Simulation summary

Formula & Symmetry & Case & Method & Remark & Result \\
\hline
Cs2AgCuBr6 & I4/mmm & (100) surface, 14.8 Å film & r2SCAN & - & ionization energy 6.33 eV \\
Sc2Pt2In & P4/mbm, no. 127 & (100) surface, t_film = 11.3 Å & HSE06 & - & work function 3.40 eV \\
Au6Ag5Sn & - & (010) thin film, ~9 Å thick ({11-20} of the parent hexagonal lattice), outermost Ag replaced by Li & PBEsol & - & mean distance to the nearest neighbour 2.776 Å; height between the outermost atoms 7.499 Å; distance from a replaced site to the nearest atom of the rest of the film 2.812 Å \\
PtCu3Al & R3m, no. 160 & neutral antisite Pt on the Al sublattice (PtAl), 35-atom cell, chemical potentials of the pure elements & r2SCAN & doubtful & formation energy -1.63 eV \\